According to harmonic transition-state theory on optB88-vdW//rev-vdW-DF2, the reaction CH3CH(CH3)OH* → CH3CH(CH2)OH* + H* on Mo(110) precovered with 1.7 C6H6 per nm² (1.75 nm² cell) (remark: the same calculation in rev-vdW-DF2 missed its lab check on clean surfaces' barriers; any barrier to entering the layer is left out; may be too fast, as any rise to the separated fragments isn't counted) has a common logarithm of the reaction probability per surface collision from the gas phase at 300 °C, layer blocking not included of -4.2.